{"compound": "PtNiRu₂", "space_group": "No. 12", "system": "same cell size and shape as PtNiCu₂", "method": "PBEsol", "mean distance to the nearest neighbour [Å]": 2.519, "mean distance from the Ru site to its 12 nearest neighbours [Å]": 2.579}
{"compound": "PdNi₆AuIn₄", "space_group": "No. 25", "method": "PBE", "longest distance from Pd to its first shell of neighbours [Å]": 2.596}
{"compound": "ordered Hf₀.₅Zr₀.₅SnSe₄", "system": "nanosheet, uniaxial strain of -1.2% in the sheet plane, transverse to the shortest primitive vector", "method": "PBEsol", "remark": "doubtful: the k-mesh, or the interpolation on it, may be too coarse", "lowest optical phonon at the zone centre (negative if imaginary) [cm⁻¹]": -62.53}
{"compound": "AgAuNi₂O₄", "space_group": "No. 194", "method": "PBE+U", "lattice constant a [Å]": 3.018, "lattice constant c [Å]": 24.35}
{"compound": "In₂Al₅P₂As₅", "space_group": "No. 160", "method": "PET-MAD-S 1.6 (machine-learned potential)", "lowest optical phonon at the zone centre (negative if imaginary) [cm⁻¹]": 33.01}
{"compound": "PbC", "space_group": "No. 194", "method": "r2SCAN", "remark": "doubtful: it includes the strain energy of another functional's geometry", "formation energy [eV/atom]": 1.86}
{"compound": "Hf2SnSiO8", "space_group": "I-4m2", "system": "+2% biaxial strain in the (100) plane", "method": "PBE", "lattice constant c [Å]": 6.545, "density [g/cm³]": 7.022, "mean distance to the nearest neighbour [Å]": 1.860, "shortest distance from Hf to its first shell of neighbours [Å]": 2.058, "longest distance from Hf to its first shell of neighbours [Å]": 2.298, "strain normal to the (100) plane [%]": -1.684}
{"compound": "GeSi₅", "space_group": "No. 51", "system": "at 3 GPa", "method": "PBE", "remark": "doubtful", "mean electron effective mass [m_e]": 0.26}
{"compound": "Tl₂CsScF₆", "space_group": "No. 87", "system": "at 8 GPa", "method": "r2SCAN", "calculated smallest direct gap [eV]": 4.184}
{"compound": "Sc3AlN4", "space_group": "Pm", "method": "SevenNet-l3i5 (machine-learned potential)", "volume [Å³/atom]": 12.8}
{"compound": "ordered Ge₀.₅Si₀.₅O₂", "space_group": "No. 65", "method": "PBE", "calculated smallest direct gap [eV]": 2.659}
{"compound": "ordered Na₀.₂₅Li₀.₇₅H", "space_group": "No. 47", "system": "(100) biaxial strain, ε = +0.75%", "method": "PBE", "calculated band gap [eV]": 3.28}
{"compound": "PtNiGe2", "space_group": "Pmc21", "system": "+1.2% biaxial strain in the (001) plane", "method": "PBEsol", "volume [Å³/atom]": 15.2}
{"compound": "ordered InP₀.₅As₀.₅", "space_group": "No. 115", "system": "(001) biaxial strain, ε = -1%", "method": "LDA", "remark": "doubtful: the gap is so narrow that the bands may be crossed or inverted", "calculated smallest direct gap [eV]": 0.088}
{"compound": "Ba₂ZrRuO₆", "space_group": "No. 225", "method": "PBEsol", "remark": "without LO-TO splitting", "highest zone-center phonon frequency [cm-1]": 771}
{"compound": "iron", "space_group": "No. 225", "system": "ferromagnetic order", "observed": "Fe (bcc, Im-3m): saturation moment per atom 2.2 μB (0 K)", "method": "r2SCAN+rVV10", "remark": "doubtful", "net magnetic moment [μB/atom]": 2.80}